AgCl6Fr2Gd [Fm-3m]; r2SCAN + SOC; orbital moment μL of Gd for spins parallel to the a axis 0.014 μB
Au6CaSr2 [P6/mmm]; r2SCAN; σ_abs/V for a small spherical nanoparticle in water at λ = 400–700 nm 23 μm²/μm³; σ_abs/V for a small spherical nanoparticle in water at λ = 700–1350 nm 14 μm²/μm³
K3TlF4 [I4/mmm]; r2SCAN; formation energy from the elements -2.65 eV atom⁻¹
Ag2AuBaIn [Imm2]; r2SCAN; interband imaginary permittivity ε″ at 3 eV 4.8; interband imaginary permittivity ε″ at 5 eV 4.5
GaRu3Y3 [Cmcm]; r2SCAN; distance between nearest ruthenium atoms 2.45 Å; minimum Ru–Ga interatomic distance 2.60 Å; minimum Y–Ru interatomic distance 2.91 Å
Ge6Rh4Sr [I-42m]; r2SCAN; resistivity × MFP, worst axis 142 ×10⁻¹⁶ Ω m²
Ag3Ba4 [R-3m]; r2SCAN; g(EF) 0.90 per eV per atom
Ca3Ni2Cu2P4 [P-3m1]; r2SCAN; 450 nm reflectance 31 %; 550 nm reflectance 34 %; 633 nm reflectance 41 %; 650 nm reflectance 43 %